Crystal & Symmetry & Theory & Atomic volume [A^3/atom] \\
\hline
defect chalcopyrite mercury gallium telluride & - & PBE+D3(BJ) & 31.5 \\
Zr$_{6}$CN$_{3}$ & R3, #146 & PET-MAD-S 1.6 (machine-learned potential) & 14.7 \\